First-principles data

reaction of F⁻ with SiF3-CH2NH2 in water that breaks the Si-C bond (cluster model of an as-made or post-plasma low-k film), 3 additional explicit water molecules, 1 M etchant, associative mechanism by DLPNO-CCSD(T)/CBS//B3LYP-D4 plus ωB97M-V/SMD solvation (remark: this method missed its lab check; the change with temperature is unreliable) -> log10 of the per-bond transition state theory rate in s⁻¹ at 80 °C in 1 M etchant -4.4
hydroxylated α-Al2O3(0001) with 15.3 bridging OH/nm², reaction O-H* + Mn(iPr-amd)2 → O-Mn(iPr-amd)* + HiPr-amd (first ligand exchange; iPr-amd = N,N'-diisopropylacetamidinato), in-plane supercell area 1.37 nm² by ωB97M-V//r2SCAN+rVV10 (remark: not checked against measurements) -> net reaction energy including product desorption, from separated reactants to separated products -0.41 eV, best-site reaction energy including product desorption, from separated reactants to separated products (best of the sites found) -0.95 eV, energy change from separated reactants to products still adsorbed on the surface -1.43 eV, desorption energy E_des (gaseous product) 1.02 eV
Pt2Al3 (P-3m1), freestanding 0.21 nm thick membrane with (01-12) surface orientation, made, number of atomic layers N = 3 by PBEsol on rescaled r2SCAN geometries (remark: not checked against measurements) -> energy per atom relative to the bulk crystal at 0 K 1.472 eV per atom, excess energy per unit nominal surface area at 0 K 1.57 J/m2
amorphous gallium-zinc oxide (5:1 Ga:Zn), Ga atom (neighbours O at 1.84, 1.84 and 1.87 Å; H at 1.55 Å; nearest metal Ga at 2.78 Å; 1.55 Å from the defect) at an O vacancy holding two H (charge 0; as two H on metals; the missing O was bonded to 3 Ga; nearest metals Ga at 1.7 Å, Ga at 1.9 Å, Ga at 2.3 Å, Ga at 3.3 Å and Ga at 3.4 Å) by HSE06 on r2SCAN geometries (remark: such values missed their lab check; a learned potential made the glass) -> C_Q (e²qQ/h) of ⁷¹Ga -28.3 MHz, η_Q 0.68